Computed values

tetragonal Cr3Pt2Pd5 (space group P4/mmm, No. 123) | PBEsol | density of states within about 0.2 eV of the Fermi energy 1.036 states/eV per atom | spin polarization near EF 6.42 % | maximum atom-resolved spin moment 0.540 μB
cubic perovskite BaNbO3 (space group Pm-3m), -1% biaxial strain in the (110) plane | rMS-RPBEl | density of states within about 0.2 eV of the Fermi energy 0.251 states/eV per atom | E(ε) − E(0) 2.831 meV per atom | average in-plane normal stress (+ tensile, − compressive) -3.083 GPa